Calculated properties

Crystal  Space group  System  Functional  Electronic DOS in a window of about ±0.4 eV centered on the Fermi energy [states/eV per atom]
AgAuZr₆  Pm3̄  silver-site nickel, 1 in 4  GGA-PBEsol  1.109